Pca2_1 ZrO2 (001) slab in vacuum (3 cation layers), polar axis c, with 1 × (F⁻ added on the positive face and O replaced by F on the negative face) per 27 Å² cell by HSE06 on r2SCAN+rVV10 geometries (remark: this method missed its lab check; the k-mesh can miss a band edge) -> E_vac − E_VBM(bulk) at the positive polar surface 7.45 eV, ionisation energy from the bulk band edge (polarisation's negative face) 8.88 eV
isolated TiO2(100) slab of 5 cation planes built from the α-PbO2-like Pbcn phase, indexed on a 4.5 × 5.5 × 4.9 Å cell, bare by HSE06 on r2SCAN+rVV10 geometries (remark: not checked against measurements; the k-mesh can miss a band edge) -> VBM depth below the mean vacuum level of the two faces 8.89 eV, EA (average of both surfaces) 4.80 eV, computed band-gap energy (counting any surface states) 4.09 eV
isolated slab with 6 metal-atom layers built from bulk P21/c HfO2 in the (010) orientation, with 2 NH3 taken up on each face per 26 Å² cell by r2SCAN+rVV10 (remark: the same calculation in HSE06 missed its lab check; sensitive to the arrangement of H; the k-mesh can miss a band edge) -> ionization energy from the bulk VBM averaged over both surfaces 4.71 eV
a free-standing (-111) film of 2 cation layers cut from monoclinic (P21/c) Hf0.5Zr0.5O2, Hf and Zr in alternate planes, with 4 H2O taken up on each face per 44 Å² cell by HSE06 on r2SCAN+rVV10 geometries (remark: not checked against measurements; some molecules are loosely bound and turn easily; sensitive to the arrangement of H; the k-mesh can miss a band edge) -> VBM depth below the mean vacuum level of the two faces 6.27 eV, EA (average of both surfaces) 0.72 eV, computed band-gap energy (counting any surface states) 5.55 eV